First-principles data

rev-vdW-DF2//r2SCAN+rVV10 run on bare Ru(10-10), reaction HfCl4 → HfCl3* + Cl* at a full inhibitor layer of (dimethylamino)trimethylsilane (bound by SiMe3(NMe2) → SiC5H14N* + ½ H2; 2.2 per nm²), 0.92 nm² cell (remark: not checked against measurements; its electronic state is in doubt; r2SCAN+rVV10's magnetism here may be an artefact; the top may be a constrained point on the way into the layer) finished: transition-state level, with the zero of energy at the separated reactants = -0.27 eV, ΔE_TS, inhibited minus uninhibited surface, each at its best site = 3.43 eV
optB88-vdW//r2SCAN+rVV10 run on bare Mo(110), reaction MoF6 → MoF4* + F* + F* at a full inhibitor layer of aniline (bound by aniline → C6H6N* + ½ H2; 2.6 per nm²), less one molecule per cell,, 1.54 nm² cell (remark: not checked against measurements; from a constrained structure, not a true saddle) finished: transition-state level, with the zero of energy at the separated reactants = -3.92 eV
r2SCAN+rVV10 run on bare platinum(111), reaction Ru(tmm)(CO)3 → C7H5O3Ru* + H* (by C-H scission; Ru(tmm)(CO)3 = tricarbonyl(trimethylenemethane)ruthenium) at a full inhibitor layer of 3-hexyne (bound by hexyne → C6H9* + ½ H2; 3.0 per nm²), less one molecule per cell,, 1.67 nm² of surface per supercell (remark: not checked against measurements) finished: transition-state level, with the zero of energy at the separated reactants = -0.21 eV, surface reaction barrier starting from the adsorbed state = 0.47 eV, ΔE_TS, inhibited minus uninhibited surface, each at its best site = 2.82 eV, E(adsorbed products) − E(separated reactants) = -0.54 eV
rev-vdW-DF2//r2SCAN+rVV10 run on amorphous HfO2 film surface with an areal OH density of 6.7/nm², reaction O-H* + GaMe3 → O-GaMe2* + CH4 (GaMe3 = trimethylgallium) at a full inhibitor layer of aniline (bound by aniline + OH* → C6H6N* + H2O; 4.2 per nm²), less one molecule per cell,, 1.19 nm² of surface per supercell (remark: not checked against measurements; one patch of a glass that a learned potential made) finished: transition-state level, with the zero of energy at the separated reactants = 0.03 eV, surface reaction barrier starting from the adsorbed state = 0.60 eV, ΔE_TS, inhibited minus uninhibited surface, each at its best site = 0.47 eV, E(adsorbed products) − E(separated reactants) = -1.78 eV, reaction energy to the fully separated products, referenced to the separated reactants = -1.63 eV
r2SCAN+rVV10 run on bare copper(111), reaction Hf(NMe2)4 → Hf(NMe2)3* + NMe2* (Hf(NMe2)4 = tetrakis(dimethylamido)hafnium) at a full inhibitor layer of 1,3-diisopropylimidazol-2-ylidene (bound by IiPr → IiPr*; 1.3 per nm²), 1.48 nm² of surface per supercell (remark: not checked against measurements; an unconfirmed saddle; the inhibitors move aside, over an unknown barrier) finished: transition-state level, with the zero of energy at the separated reactants = 1.49 eV, surface reaction barrier starting from the adsorbed state = 2.40 eV
optB88-vdW//r2SCAN+rVV10 run on bare TiN(100), reaction Mo(CO)6 → Mo(CO)5* + CO* at a full inhibitor layer of (dimethylamino)dimethyl(octyl)silane (bound by SiMe2(nOct)(NMe2) → SiC12H28N* + ½ H2; 1.1 per nm²), 1.78 nm² cell (remark: not checked against measurements; from a constrained structure, not a true saddle) finished: transition-state level, with the zero of energy at the separated reactants = -0.77 eV, surface reaction barrier starting from the adsorbed state = 0.24 eV, ΔE_TS, inhibited minus uninhibited surface, each at its best site = 0.05 eV
HSE06-D3(BJ)//r2SCAN+rVV10 run on dried amorphous SiO2, with strained, exposed Si and 1.4 free OH per nm², reaction Ru(EtCp)2 → RuC14H17* + H* (Ru(EtCp)2 = bis(ethylcyclopentadienyl)ruthenium) at a full inhibitor layer of butanethiol (bound by BuSH → C4H9S* + H*; 0.7 per nm²), 1.45 nm² cell (remark: not checked against measurements; from a constrained structure, not a true saddle; one patch of a glass that a learned potential made; the slab has a lower form) finished: transition-state level, with the zero of energy at the separated reactants = 1.05 eV, surface reaction barrier starting from the adsorbed state = 2.04 eV
optB88-vdW//r2SCAN+rVV10 run on Co native oxide surface model: wurtzite CoO(0001), 5.7 OH/nm², all bridging, reaction HfCl4 → HfCl3* + Cl* at a full inhibitor layer of 3-hexyne (bound by hexyne + H* → C6H11*; 2.8 per nm²), less one molecule per cell,, 1.40 nm² of surface per supercell (remark: not checked against measurements; this method nearly closes the oxide's gap) finished: transition-state level, with the zero of energy at the separated reactants = -2.73 eV, surface reaction barrier starting from the adsorbed state = 0.20 eV, ΔE_TS, inhibited minus uninhibited surface, each at its best site = -0.17 eV, E(adsorbed products) − E(separated reactants) = -2.81 eV
rev-vdW-DF2//r2SCAN+rVV10 run on bare NiSi(010) slab cut from the Pnma cell with b as its shortest edge, reaction Hf(NMe2)4 → Hf(NMe2)3* + NMe2* (Hf(NMe2)4 = tetrakis(dimethylamido)hafnium) at a full inhibitor layer of butanethiol (bound by BuSH → C4H9S* + H*; 4.4 per nm²), 1.13 nm² of surface per supercell (remark: not checked against measurements; from a constrained structure, not a true saddle; the slab has a lower form) finished: transition-state level, with the zero of energy at the separated reactants = 4.03 eV, ΔE_TS, inhibited minus uninhibited surface, each at its best site = 6.06 eV
r2SCAN+rVV10 run on bare W(110), reaction SiH3(NSi2H6) → SiH2(NSi2H6)* + H* at a full inhibitor layer of aniline (bound by aniline → C6H6N* + ½ H2; 2.7 per nm²), less one molecule per cell,, 1.48 nm² cell (remark: not checked against measurements; from a constrained structure, not a true saddle) finished: transition-state level, with the zero of energy at the separated reactants = -4.11 eV, ΔE_TS, inhibited minus uninhibited surface, each at its best site = 2.80 eV
rev-vdW-DF2//r2SCAN+rVV10 run on amorphous Si3N4 with 4.3 NH2 and 4.3 NH per nm², reaction N-H* + APTES → N-Si(OEt)2(C3H8N)* + EtOH (APTES = (3-aminopropyl)triethoxysilane), 1.16 nm² cell (remark: r2SCAN+rVV10 missed its lab check on barriers; a higher saddle may lie on the way; an unconfirmed saddle; its edge-sharing tetrahedra may be unusually reactive; one patch of a glass that a learned potential made; the slab has a lower form) finished: transition-state level, with the zero of energy at the separated reactants = 0.24 eV
optB88-vdW//r2SCAN+rVV10 run on disordered RuO2 on Ru(0001) with an OH density of 3.8 nm⁻² (ruthenium native-oxide model), reaction MoO2Br2 → MoO2Br* + Br*, 1.57 nm² of surface per supercell (remark: r2SCAN+rVV10 missed its lab check on barriers; its electronic state is in doubt; one patch of a glass that a learned potential made; the saddle may be that of another motion) finished: transition-state level, with the zero of energy at the separated reactants = -0.93 eV
r2SCAN+rVV10 run on hydroxylated wurtzite ZnO(0001) (5.6 bridging OH/nm²), reaction [C4H9S]* + HfCl4 → Cl* + [C4H9S]HfCl3* at a full inhibitor layer of butanethiol (bound by BuSH + OH* → C4H9S* + H2O; 5.5 per nm²), 1.44 nm² of surface per supercell (remark: not checked against measurements; the polar slab has an unscreened field; the top may be a constrained point on the way into the layer; the top of the way in, as none of the reaction's own was located) finished: transition-state level, with the zero of energy at the separated reactants = 1.77 eV
optB88-vdW//r2SCAN+rVV10 run on Si(100)-(2×1), with one H on each dimer atom, carrying the product of Si-H* + MoO2Cl2 → Si-MoO2Cl* + HCl (with one of its O inserted into a bond of the surface), reaction MoOCl(μ-O)* + H2 → MoHO(μ-O)* + HCl, 1.18 nm² of surface per supercell (remark: not checked against measurements; a barrierless path may exist; a lower path may exist; a spin crossing wasn't calculated; a structure isn't fully relaxed; the precursor's own reaction is doubtful) finished: transition-state level, with the zero of energy at the separated reactants = 1.24 eV
optB88-vdW//r2SCAN+rVV10 run on hydroxylated (0001) face of hexagonal La2O3 at an areal OH density of 10.0 nm⁻², reaction Ru(tmm)(CO)3 → RuC7H6O3* (in which the surface's O-H bond parts; Ru(tmm)(CO)3 = tricarbonyl(trimethylenemethane)ruthenium) at a full inhibitor layer of butanethiol (bound by BuSH + OH* → C4H9S* + H2O; 5.8 per nm²), 1.20 nm² of surface per supercell (remark: not checked against measurements; from a constrained structure, not a true saddle; the slab has a lower form; the surface has many forms, and lower ones may exist) finished: transition-state level, with the zero of energy at the separated reactants = 5.52 eV, surface reaction barrier starting from the adsorbed state = 5.99 eV, ΔE_TS, inhibited minus uninhibited surface, each at its best site = 5.74 eV
RPBE//r2SCAN+rVV10 run on clean tungsten-terminated WC(0001), reaction Ru(tmm)(CO)3 → Ru(tmm)(CO)2* + CO* (Ru(tmm)(CO)3 = tricarbonyl(trimethylenemethane)ruthenium), 0.88 nm² of surface per supercell (remark: r2SCAN+rVV10 missed its lab check on barriers; a lower path may exist) finished: transition-state level, with the zero of energy at the separated reactants = -2.83 eV